Calculated properties

| Crystal | Symmetry | System | Functional | Result | observed |
|---|---|---|---|---|---|
| ZnAl₂GeSb₄ | I-42m, #121 | - | r²SCAN+rVV10 | shear modulus of elasticity 32 GPa; tensile modulus 80 GPa | - |
| SrBi2Ta2O9 | I4/mmm | - | HSE06 | calculated Eg^dir 4.02 eV; crystallographic density Dx 8.94 g cm⁻³; E_compound − E_competing phases 29 meV atom⁻¹ | SrBi2Ta2O9 (Cmc21): band gap = 3.94 eV (photoconductivity); SrBi2Ta2O9 (orthorhombic layered perovskite, Cmc21): density = 8.785 g/cm³ (theoretical density from lattice constants) |
| SrCuPF | P4/nmm | - | r²SCAN+rVV10 | lowest of the three principal plasma energies 0.29 eV; intermediate principal plasma energy normalized to the largest 1; flat-surface solar absorptance 60 %; T_vis (daylight, 10 nm thick film) 77 %; plasmonic figure of merit −ε′/ε″ at 1064 nm 3.83; reflectance at 1064 nm 68 % | - |
| GaSe₃ | P-1, #2 | - | HSE06 | calculated Eg^dir 2.71 eV; crystallographic density Dx 4.05 g cm⁻³; E_compound − E_competing phases 21 meV atom⁻¹ | - |
| TiRuP | P-62m, #189 | - | r²SCAN+rVV10 | bulk modulus 241 GPa | - |
| B8 MgTe (10-11) surface | - | - | r2SCAN | specific surface energy 0.4 J m-2 | - |
| Ag3PSe4 | Pmn21 | temperature: 600, bands: hse06, doping: 21 | Boltzmann transport at a constant relaxation time (r²SCAN's bands fitted to HSE06's, with spin-orbit coupling) | p-type power factor maximised over carrier concentration at 600 K for a 10 fs scattering time 27.4 μW/(cm K²); maximum p-type power factor along the best axis at 600 K (τ = 10 fs) 52.6 μW/(cm K²); p-type PF_best/PF_worst at 600 K and the optimal doping for the best axis 5.0 | - |
| calciborite (CaB2O4) | Pccn | - | r2SCAN | formation energy -2.9 eV/atom | CaB2O4 (Pbcn): formation enthalpy = -2022.1 kJ/mol (298 K) |
| Zn₂MnO₃ | Cmc2₁, #36 | temperature: 300 | Boltzmann equation in r²SCAN | average relative linewidth ⟨Γ/ω⟩ at room temperature from the r2SCAN phonon Boltzmann equation 1.03 %; relative coherence contribution to the lattice thermal conductivity at room temperature (BTE, r2SCAN) 2.02 % | - |
| wurtsalt ZnZrN₂ | - | - | r2SCAN | shear modulus of elasticity 89 GPa; tensile modulus 231 GPa | - |
| MgAlCrO₄ spinel | Imma, #74 | - | r²SCAN+U | formation energy -3.0 eV/atom | - |
| ZrMo6S8 | P1 | - | HSE06 | calculated Eg^dir 1.26 eV; calculated Eg^SOC 1.07 eV | - |
| TiNb2C3 | Immm | (001) surface | r2SCAN | specific surface energy 1.7 J m-2 | - |
| MoO(SO₄) | P2₁/m, #11 | temperature: 300 | Boltzmann equation in the hybrid HSE06 | mean fractional phonon linewidth ⟨Γ/ω⟩ at room temperature from HSE06 4.5 %; wave-like tunneling fraction of κL at room temperature from the Boltzmann transport equation with HSE06 15.32 % | - |
| Cu₃Co₃S₈ | R-3m, #166 | - | r2SCAN | shear modulus of elasticity 43 GPa; tensile modulus 116 GPa | - |
| Ge₉O₃N₁₀ | P6₃, #173 | - | r2SCAN | max. principal κL (300 K, BTE, r2SCAN) 42.93 W/m·K | - |
| wollastonite (CaSiO₃) | P-1, #2 | - | Boltzmann equation in r²SCAN | relative coherence contribution to the lattice thermal conductivity at 600 K (BTE, r2SCAN) 31.00 %; ratio of maximum to minimum directional lattice thermal conductivity at 600 K from the Boltzmann transport equation with the r2SCAN functional 1.75; κ_lat along the lowest-conductivity axis (T = 600 K, BTE, r²SCAN) 2.01 W/m·K; average relative linewidth ⟨Γ/ω⟩ at 600 K from the r2SCAN phonon Boltzmann equation 4.30 %; average κL (r2SCAN, 600 K) 2.7 W/m·K | - |
| In₂Te (10-10) surface | P-3m1, #164 | - | r²SCAN+rVV10 | specific surface energy 0.4 J m-2 | - |
| LiAlO2 | P-4m2 | - | DD-RSH-CAM | calculated DD-RSH-CAM direct–fundamental gap difference Eg,dir − Eg 0.02 eV | - |
| InBr₃ | R-3m, #166 | temperature: 300 | r2SCAN | max. principal κL (300 K, BTE, r2SCAN) 0.86 W/m·K; lattice contribution to the thermal conductivity at room temperature (directional average, single isotope per element, r2SCAN + BTE) 0.72 W/m·K; 4-phonon to total scattering rate ratio for heat-carrying modes (phonon BTE, r2SCAN, 300 K) 15.4 %; κ-weighted median phonon MFP (r2SCAN, BTE, 300 K) 49.1 nm; lattice contribution to the thermal conductivity along a at room temperature (Boltzmann transport, r2SCAN functional) 0.86 W/m·K; b-axis lattice thermal conductivity at room temperature from the Boltzmann transport equation with r2SCAN 0.86 W/m·K | - |
| Zr₃ON (10-11) surface | R-3, #148 | - | r2SCAN | vacuum work function 2.8 eV | - |
| CsHgSbTe₃ | P2₁/m, #11 | - | r2SCAN | calculated band gap Eg 1.2 eV | - |
| Al₄C₃ | P-3m1, #164 | carriers: electrons | a model fitted to full electron-phonon transport (PBEsol, on bands fitted to HSE06's) | (S²σ)_max for electrons 35 μW/(cm K²) | - |
| SnGe7B24 | Cm | gap: HSE06, wavelength: 589, thickness: 500 | an independent-particle absorption spectrum (r²SCAN, shifted to HSE06's gap) | calculated absorption onset offset E_onset − Eg 0.78 eV; index of refraction n for 589 nm light 3.60; birefringence (λ = 589 nm) 0.599 | - |
| GaAlTe₂ | P6₃mc, #186 | - | r²SCAN+rVV10 | shear modulus of elasticity 16 GPa; tensile modulus 41 GPa | - |
| LiSnSb | P4/nmm, #129 | - | r2SCAN | hyperbolic bandwidth 0.00 eV; chroma C* 2; CIELAB lightness 92; a* value 0.00; b* (yellowness/blueness) 1; flat-surface solar absorptance 21 % | - |
| GeSeS | I2₁2₁2₁, #24 | - | r2SCAN | mean atomic volume 26 Å3/atom | - |
| HfNbMoGa₂ | Cmmm, #65 | spin-orbit: if heavy | the Boltzmann equation for a metal (on r²SCAN's electron-phonon coupling, with PBEsol's spin-orbit correction) | r2SCAN electron-phonon resistivity at room temperature, SOC-corrected where applicable 21.05 uOhm cm; r2SCAN electron-phonon resistivity at room temperature in the lowest-resistivity direction, including any SOC correction 9.77 uOhm cm; r2SCAN electrical resistivity anisotropy ratio (max/min, including any SOC correction) 5.16; electron mean free path λ at room temperature (r2SCAN, with any SOC correction) 10.1 nm; Drude relaxation time at room temperature (r2SCAN, with any spin-orbit correction) 20.2 fs; 300 K resistivity of 8-nm-wide square nanowires from r2SCAN, corrected for spin-orbit interaction where applicable 16.1 uOhm cm | - |
| La2MgO4 | P42/ncm | - | r2SCAN | mean atomic volume 14 Å3/atom | - |
| α-GeSe | Pnma, #62 | - | HSE06 | calculated band gap Eg 1.4 eV | band gap = 1.16 eV (orthorhombic) |
| Ba3Sr2In2Se6 | R-3m | - | r2SCAN | mean atomic volume 33 Å3/atom | - |
| MnTe₂ | P-3m1, #164 | - | r2SCAN | intermediate principal plasma energy normalized to the largest 1; flat-surface solar absorptance 50 %; T_vis (daylight, 10 nm thick film) 35 %; plasmonic figure of merit −ε′/ε″ at 633 nm 0.03; reflectance at 633 nm 52 %; reflectance difference between polarizations at 633 nm 2 points | - |